Calculated properties

LDA predicts that MnAl2 (P4/mmm) has a theoretical band gap of 0.00 eV.